Computed values

Task: estimate the PBEsol on HSE06 geometries result for a B(C)-Cl(C) pair in 4H-SiC (P6_3mc, #186) (4H polytype, charge -1, spin 1/2, on the hexagonal site of C and the quasi-cubic site of C, about C1 symmetry, nucleus: Si with 4 C at 1.89 to 1.90 Å and 1 Si at 2.65 Å, 2.65 Å from the atom with the most spin) (remark: the isotropic part lacks core polarization).
Answer: ²⁹Si isotropic hf coupling (Axx + Ayy + Azz)/3 -24.9 MHz and anisotropic ²⁹Si hyperfine constant b (A∥ = a + 2b) -1.34 MHz

Q: What does HSE06 hybrid DFT give for a Si(Al)-V(Al) pair in wurtzite AlN (P6_3mc, #186) (charge 0, spin 1, about C1 symmetry, nucleus: Si with 4 N at 1.69 to 1.80 Å, part of the defect, 5.01 Å from the atom with the most spin) (remark: the isotropic part lacks core polarization)?
A: The ²⁹Si isotropic hf coupling (Axx + Ayy + Azz)/3 is 0.69 MHz and the anisotropic ²⁹Si hyperfine constant b (A∥ = a + 2b) is -0.20 MHz.

Task: estimate the PBEsol on HSE06 geometries result for a B(Si)-N(O) pair in sinoite (Si2N2O) (charge -1, spin 1/2, about C1 symmetry, nucleus: Si with 4 N at 1.69 to 1.75 Å, 1.69 Å from the atom with the most spin) (remark: the isotropic part lacks core polarization).
Answer: ²⁹Si isotropic hf coupling (Axx + Ayy + Azz)/3 30.2 MHz and anisotropic ²⁹Si hyperfine constant b (A∥ = a + 2b) -1.86 MHz

Q: What does HSE06 hybrid DFT give for an In(Si)-Ni(i) pair in diamond cubic Si (Fd-3m, #227) (charge 0, spin 1/2, about Cs symmetry, nucleus: Si with 3 Si at 2.33 to 2.35 Å, 1 Ni at 2.35 Å and 1 In at 2.68 Å, 2.35 Å from the atom with the most spin, mean of 2 alike) (remark: the isotropic part lacks core polarization)?
A: The ²⁹Si isotropic hf coupling (Axx + Ayy + Azz)/3 is -5.77 MHz and the anisotropic ²⁹Si hyperfine constant b (A∥ = a + 2b) is -11.8 MHz.

Task: estimate the PBEsol on HSE06 geometries result for C on O's site next to Si on Al's site in α-Al2O3 (R-3c) (charge +1, spin 1, about C1 symmetry, nucleus: Si with 5 O at 1.78 to 1.92 Å and 1 C at 1.83 Å, part of the defect, 1.83 Å from the atom with the most spin) (remark: the isotropic part lacks core polarization).
Answer: ²⁹Si isotropic hf coupling (Axx + Ayy + Azz)/3 33.3 MHz and anisotropic ²⁹Si hyperfine constant b (A∥ = a + 2b) -0.57 MHz

Q: What does HSE06 hybrid DFT give for Se(Si) in zinc-blende SiGe (an ordered alloy, charge +1, spin 1/2, about Td symmetry, nucleus: Si with 4 Ge at 2.40 Å, 5.92 Å from the atom with the most spin, mean of 12 alike) (remark: the isotropic part lacks core polarization)?
A: The ²⁹Si isotropic hf coupling (Axx + Ayy + Azz)/3 is -13.2 MHz and the anisotropic ²⁹Si hyperfine constant b (A∥ = a + 2b) is -0.63 MHz.

Q: What does HSE06 hybrid DFT give for an Y(Hf)-H(i) pair in HfSiO4 (I4_1/amd, #141) (charge +1, spin 1/2, about C1 symmetry, nucleus: Si with 4 O at 1.60 to 1.68 Å, 1.68 Å from the atom with the most spin) (remark: the isotropic part lacks core polarization)?
A: The ²⁹Si isotropic hf coupling (Axx + Ayy + Azz)/3 is 21.8 MHz and the anisotropic ²⁹Si hyperfine constant b (A∥ = a + 2b) is -0.73 MHz.

Q: What does PBEsol on HSE06 geometries give for Mg on Si's site next to Si on N's site in beta-Si3N4 (P63/m) (charge 0, spin 1/2, on the N site with 3 Si at a mean 1.73 Å, about Cs symmetry, nucleus: Si with 3 N at 1.75 to 1.76 Å, with the most spin) (remark: the isotropic part lacks core polarization)?
A: The ²⁹Si isotropic hf coupling (Axx + Ayy + Azz)/3 is -589 MHz and the anisotropic ²⁹Si hyperfine constant b (A∥ = a + 2b) is -29.6 MHz.

Q: What does r²SCAN on HSE06 geometries give for a Sn(Si)-Zr(Si) pair in alpha-quartz SiO2 (P3_221, #154) (charge +1, spin 1/2, about C1 symmetry, nucleus: Si with 4 O at 1.59 to 1.63 Å, 3.71 Å from the atom with the most spin) (remark: the isotropic part lacks core polarization)?
A: The ²⁹Si isotropic hf coupling (Axx + Ayy + Azz)/3 is 2.65 MHz and the anisotropic ²⁹Si hyperfine constant b (A∥ = a + 2b) is -0.37 MHz.

Q: What does PBEsol on HSE06 geometries give for an Y(Zr)-Y(Zr) pair in zircon (ZrSiO4) (charge -1, spin 1/2, about Cs symmetry, nucleus: Si with 4 O at 1.58 to 1.68 Å, 1.68 Å from the atom with the most spin) (remark: the isotropic part lacks core polarization)?
A: The ²⁹Si isotropic hf coupling (Axx + Ayy + Azz)/3 is 18.8 MHz and the anisotropic ²⁹Si hyperfine constant b (A∥ = a + 2b) is -0.47 MHz.

Task: estimate the PBEsol on HSE06 geometries result for N on O's site next to Si on La's site in hexagonal La2O3 (P-3m1) (charge +1, spin 1/2, on the O site with 6 La at a mean 2.73 Å, about Cs symmetry, nucleus: Si with 4 O at 1.65 to 1.68 Å, part of the defect, 3.62 Å from the atom with the most spin) (remark: this charge is never the stable one; the isotropic part lacks core polarization).
Answer: ²⁹Si isotropic hf coupling (Axx + Ayy + Azz)/3 1.04 MHz and anisotropic ²⁹Si hyperfine constant b (A∥ = a + 2b) -0.37 MHz